{"formula": "clean α-Al2O3(0001)", "case": "surface Al atom (bonded to 3 O, and to F of the adsorbate; 0.4 Å above the adsorbate-free surface's top heavy atom) beside intact adsorbed SiF4, at a coverage of 0.73/nm²", "xc": "r2SCAN ΔSCF on r2SCAN+rVV10 geometries", "remark": "its lab check passed, but had no case like this; partly dissociated, with a bond stretched by over 18%; a bond of the surface opens", "XPS chemical shift of Al 2p3/2 from the substrate component [eV]": 0.79, "Al 2p3/2 core-level shift excluding final-state screening, relative to the same line of the substrate [eV]": 0.21, "final-state (screening) contribution to the Al 2p3/2 binding energy shift from the substrate line [eV]": 0.58}